{"compound": "monoclinic zirconium dioxide", "system": "substitutional Ga impurity at the Zr site, charge 0, spin 1/2, about C1 symmetry, nucleus: Ga with 6 O at 1.91 to 2.16 Å, part of the defect, 2.16 Å from the atom with the most spin", "method": "hybrid DFT (HSE06)", "remark": "a lower, rearranged state exists; the isotropic part lacks core polarization", "principal ⁶⁹Ga hyperfine value (smallest in size) [MHz]": -39.3, "principal ⁶⁹Ga hyperfine value (middle in size) [MHz]": -39.8, "principal ⁶⁹Ga hyperfine value (largest in size) [MHz]": -41.7}